DFT results

Calculations on P substituting for As in In4AsSb3 (P-1) (1 in 4) with DFT-PBEsol yield a substitution energy E_sub of 0.11 eV.